DFT results

| formula | symmetry | system | method | remark | result |
|---|---|---|---|---|---|
| CoNiSi4 | R-3m | -2% biaxial strain in the (0001) plane | GFN1-xTB (tight binding) | - | volume 14 Å³ per atom |
| ZrO2 | P42/nmc | - | DFT-PBEsol | doubtful | hole mass (harmonic mean over directions) 1.624 m_e |
| Pd<sub>3</sub>CoSe<sub>2</sub>Te<sub>2</sub> | P3m1, no. 156 | (0001)-plane biaxial strain: +2.4% | MACE-MPA-0 (machine-learned potential) | - | volume 20 Å³ per atom |
| Ti<sub>3</sub>Nb<sub>2</sub>VN<sub>6</sub> | Amm2, no. 38 | - | DFT-PBE | - | formation energy -1.3 eV per atom |